Q: What does rev-vdW-DF2 give for SnWS<sub>3</sub>Se (P3m1)?
A: The density is 6.208 g/cm3, the average nearest-neighbor distance ⟨d<sub>NN</sub>⟩ is 2.529 Å, the cell parameter a is 3.516 Å, the c-axis length is 11.94 Å and the average W-site bond length (6 nearest neighbors) is 2.473 Å.